When (0001) cleavage through a layer of substitutional Ta on Ru sites in hexagonal ruthenium metal (space group P63/mmc) (7.9 Ta atoms/nm² (1 per 2 primitive surface cells), charge-neutral supercell, cleaved between atomic layers 2.13 Å apart) is calculated with DFT (r2SCAN), the unrelaxed separation energy at an opening displacement of 2.2 Å is 5.281 J m⁻² and the rigid separation energy in the large-separation limit is 5.800 J m⁻². We ran DFT (r2SCAN) on (111) cleavage through a layer of substitutional Ru on Rh sites in cubic metallic rhodium (space group Fm-3m) (4.0 Ru atoms/nm² (1 per 4 primitive surface cells), charge-neutral supercell, cleaved between atomic layers 2.19 Å apart) (remark: may be of another magnetic state; r2SCAN probably overstates the clean faces' magnetism) and found that its rigid separation energy in the large-separation limit is 4.791 J m⁻².